GFN1-xTB (tight binding) gives W2S3Se in P3m1 a mean atomic volume of 17 A^3/atom.

r²SCAN predicts that intermetallic ZrTi in No. 187 (superlattice, 1/1 stacking) has a mean atomic volume of 20 A^3/atom.

PET-OMAD-S (machine-learned potential) gives ZrNbCN in No. 123 (superlattice, 3/3 stacking) a mean atomic volume of 11 A^3/atom.

PBE gives intermetallic NiPtFe2 in No. 123 (superlattice, 3/3 stacking) a mean atomic volume of 13 A^3/atom.